Compound, System, Method, Remark, Electric quadrupole coupling constant C_Q of the O-17 nucleus [MHz]
amorphous InGaZnO4 with a low mass density of 5.53 g cm⁻³, "O atom (bonded to 1 In, 1 Ga and 1 Zn; 3.13 Å from the defect) at an O vacancy holding two H (charge +2; as one H on metal and a hydroxyl; the missing O was bonded to 2 In, 1 Ga and 1 Zn; nearest metals Ga at 1.7 Å, Zn at 2.0 Å, In at 2.6 Å, In at 2.9 Å and Ga at 3.1 Å)", HSE06 on r2SCAN geometries, such values missed their lab check; a learned potential made the glass, 6.15
amorphous InGaZnO_x (In/Ga/Zn molar ratio 2/1/1), "O atom (bonded to 1 In, 1 Ga and 1 Zn at 1.78 to 2.13 Å), undefected host, quenched structure no. 7", HSE06 on r2SCAN geometries, such values missed their lab check; a learned potential made the glass, 3.87
amorphous In-Ga-Zn oxide (In:Ga:Zn = 5:1:3), "O atom (bonded to 4 In at 2.06 to 2.23 Å), defect-free, quenched sample 3", LAK on r2SCAN geometries, such values missed their lab check; a learned potential made the glass, 1.60
amorphous InGaZnO_x (In/Ga/Zn molar ratio 2/3/1), "O atom (bonded to 1 In and 3 Zn at 1.97 to 2.34 Å), undefected host, quenched structure no. 2", LAK on r2SCAN geometries, such values missed their lab check; a learned potential made the glass, -2.85